DFT results

PBEsol predicts that CuAlSnTe4 (I-4) has a computed Eg of 0.00 eV.
SCAN gives PbB₂Se₄ (I422, #97) a computed Eg of 2.05 eV.